Simulation summary

intermetallic CuRu₃Al₂ in P3̄m1, trigonal, in the unit cell of NbRu₃Al₂; r²SCAN; DOS near EF (about ±0.2 eV): 1.143 states/eV per atom; polarization-averaged intraband plasma energy: 4.393 eV; in-plane Drude plasma frequency: 4.651 eV; intraband plasma energy for polarisation parallel to the c axis: 3.826 eV; bulk resistivity × MFP, directional mean: 8.287 10⁻¹⁶ Ω m²; ρλ figure of merit for basal-plane transport: 7.584 10⁻¹⁶ Ω m²
V in Im3̄m, cubic, 3 GPa; r²SCAN; DOS near EF (about ±0.2 eV): 1.696 states/eV per atom; mean carrier speed at the Fermi energy: 4.102 10⁵ m/s
TiTaGe2 in P4/mmm; RPBE; DOS near EF (about ±0.2 eV): 0.585 states/eV per atom; mean carrier speed at the Fermi energy: 4.145 10⁵ m/s
B19 IrW, +1.5% (001) biaxial strain, out-of-plane dimension fixed; PBE; DOS near EF (about ±0.2 eV): 0.641 states/eV per atom; mean carrier speed at the Fermi energy: 5.579 10⁵ m/s; strain energy Es: 17.22 meV/atom; average in-plane stress (σxx + σyy)/2 (tensile > 0): 11.71 GPa
beta′-AuZn; PBE; DOS near EF (about ±0.2 eV): 0.221 states/eV per atom
NiWMoAl in F-43m; r²SCAN (remark: doubtful: a missing or small moment may come from starting with too little spin, or none); DOS near EF (about ±0.2 eV): 0.763 states/eV per atom; mean carrier speed at the Fermi energy: 3.226 10⁵ m/s; polarization-averaged intraband plasma energy: 4.283 eV; bulk resistivity × MFP, directional mean: 10.20 10⁻¹⁶ Ω m²
CuAl2-type AgIn₂; revPBE; DOS near EF (about ±0.2 eV): 0.429 states/eV per atom
Ti2CGe MAX phase in P63/mmc, at 6 GPa; r²SCAN (remark: doubtful); DOS near EF (about ±0.2 eV): 0.376 states/eV per atom
D022 Al₃Ta in I4/mmm, tetragonal; vdW-DF2; DOS near EF (about ±0.2 eV): 0.146 states/eV per atom
gamma-VH2 in Fm-3m; LDA; DOS near EF (about ±0.2 eV): 0.444 states/eV per atom; mean carrier speed at the Fermi energy: 3.603 10⁵ m/s
intermetallic TiMo₂ in I4/mmm, tetragonal; r²SCAN; DOS near EF (about ±0.2 eV): 0.759 states/eV per atom; mean carrier speed at the Fermi energy: 4.860 10⁵ m/s; Hill shear modulus: 89.76 GPa; Hill Young's modulus EH: 234.6 GPa; elastic constant C11: 405.6 GPa; elastic constant C12: 97.73 GPa
C₂NbSi in R3m, rhombohedral; WC; DOS near EF (about ±0.2 eV): 0.460 states/eV per atom; mean carrier speed at the Fermi energy: 3.406 10⁵ m/s
intermetallic TiZn₃ in Fm3̄m, cubic; rev-vdW-DF2; DOS near EF (about ±0.2 eV): 0.499 states/eV per atom; mean carrier speed at the Fermi energy: 3.450 10⁵ m/s
α-Ga, +3.6% shear, axes [010] and [001]; r²SCAN; DOS near EF (about ±0.2 eV): 0.174 states/eV per atom; mean carrier speed at the Fermi energy: 8.463 10⁵ m/s; polarization-averaged intraband plasma energy: 5.569 eV; bulk resistivity × MFP, directional mean: 20.25 10⁻¹⁶ Ω m²; strain energy Es: 3.779 meV/atom; σ_shear: 1.748 GPa
lithium silver silicide (LiAg₂Si) in Fm3̄m, cubic; LDA; DOS near EF (about ±0.2 eV): 0.230 states/eV per atom; mean carrier speed at the Fermi energy: 11.37 10⁵ m/s
rock-salt CHf in Fm3̄m, cubic; PBEsol; DOS near EF (about ±0.2 eV): 0.144 states/eV per atom; Hill shear modulus: 191.4 GPa; Hill Young's modulus EH: 459.4 GPa; elastic constant C11: 553.0 GPa; elastic constant C12: 106.6 GPa; elastic constant C44: 172.7 GPa; vs experiment: shear modulus 186 GPa (average shear modulus), Young's modulus 400 GPa (293 K), C11 500 GPa (B1 NaCl, 298 K), C12 114 GPa (B1 NaCl, 298 K), C44 180 GPa (B1 NaCl, 298 K)
Mo3Al in Pm-3m; r²SCAN; DOS near EF (about ±0.2 eV): 0.709 states/eV per atom; mean carrier speed at the Fermi energy: 4.863 10⁵ m/s; elastic constant C11: 195.5 GPa; elastic constant C12: 235.8 GPa; elastic constant C44: 93.07 GPa
delta-CW; r²SCAN; DOS near EF (about ±0.2 eV): 0.134 states/eV per atom
calcium nickel silicide (CaNi₂Si₂) in I4/mmm, tetragonal; PBE; DOS near EF (about ±0.2 eV): 0.598 states/eV per atom
intermetallic LaAgPb₂ in P4/nmm, tetragonal, in the unit cell of LaAgSb₂; PBEsol; DOS near EF (about ±0.2 eV): 0.556 states/eV per atom
intermetallic CoAl in P2₁3, cubic; PBEsol; DOS near EF (about ±0.2 eV): 0.780 states/eV per atom
intermetallic Pd₂CuIn in P6̄m2, hexagonal, in the unit cell of Ag₂CuIn; r²SCAN (remark: doubtful); DOS near EF (about ±0.2 eV): 0.440 states/eV per atom
Ag in Fm-3m, +3% shear strain between [110] and [001]; PBE; DOS near EF (about ±0.2 eV): 0.261 states/eV per atom; mean carrier speed at the Fermi energy: 14.18 10⁵ m/s; polarization-averaged intraband plasma energy: 9.227 eV; bulk resistivity × MFP, directional mean: 8.359 10⁻¹⁶ Ω m²; vs experiment: unstrained Ag (Fm-3m): plasma energy 9.12 eV (Drude model)
SrAl2Si2 in P-3m1; PBE; DOS near EF (about ±0.2 eV): 0.132 states/eV per atom